Computed values

HfBi₂CaO₆ [R3], -3.6% biaxial strain in the (0001) plane
functional: HSE06 hybrid DFT
lowest optical phonon at the zone centre (negative if imaginary): 73.10 cm⁻¹

TiLiCsF₆ [P312]
functional: DFT (PBEsol)
lowest optical phonon at the zone centre (negative if imaginary): 48.62 cm⁻¹
mean electronic relative permittivity: 2.193
long-wavelength refractive index (mean over directions): 1.481
birefringence (extraordinary less ordinary index): 0.004

Cu₂LiSr [R-3m]
functional: MACE-MPA-0 (machine-learned potential)
lowest optical phonon at the zone centre (negative if imaginary): 66.96 cm⁻¹

PtZnH₆ [R-3]
functional: r2SCAN meta-GGA
lowest optical phonon at the zone centre (negative if imaginary): 37.09 cm⁻¹

AuFeSc₂C [P4/mmm], at 4 GPa
functional: DFT (PBEsol)
lowest optical phonon at the zone centre (negative if imaginary): 64.71 cm⁻¹

Li₂TiHf [P4mm]
functional: MACE-MPA-0 (machine-learned potential)
lowest optical phonon at the zone centre (negative if imaginary): 124.0 cm⁻¹

Au₃Hf₂Mg [P4/mmm]
functional: r2SCAN meta-GGA
lowest optical phonon at the zone centre (negative if imaginary): 49.92 cm⁻¹

BiZn₃Sr₃As₂H₃ [R3]
functional: r2SCAN meta-GGA
lowest optical phonon at the zone centre (negative if imaginary): 70.35 cm⁻¹

Mo3HfCN3 [P4mm]
functional: DFT (PBEsol)
lowest optical phonon at the zone centre (negative if imaginary): -219.2 cm⁻¹

InTlCs₂I₄ [P2/m]
functional: HSE06 hybrid DFT
lowest optical phonon at the zone centre (negative if imaginary): 15.28 cm⁻¹

Cs2AgAuTe2 [P-6m2]
functional: DFT-LDA
lowest optical phonon at the zone centre (negative if imaginary): 34.32 cm⁻¹

AlGa₃P₃N [Pmm2]
functional: DFT (PBEsol)
lowest optical phonon at the zone centre (negative if imaginary): 91.05 cm⁻¹

ZnIrLa [P-6m2], +2.4% uniaxial strain along [1-100], other dimensions held
functional: HSEsol
lowest optical phonon at the zone centre (negative if imaginary): 65.73 cm⁻¹

Al₂CuTi [Imm2], on the lattice of CoCuAl2
functional: HSE06 hybrid DFT
lowest optical phonon at the zone centre (negative if imaginary): 201.4 cm⁻¹

Pd₂CaSb [R-3m]
functional: HSE06 hybrid DFT
lowest optical phonon at the zone centre (negative if imaginary): 48.19 cm⁻¹

Sc₄CdC₂S [P-6m2]
functional: DFT (PBEsol)
lowest optical phonon at the zone centre (negative if imaginary): 52.41 cm⁻¹
resistivity from phonons at 300 K (in the basal plane): 66.33 μΩ cm
electron-phonon coupling constant λ: 0.526
electrons' mean free path at 300 K: 2.877 nm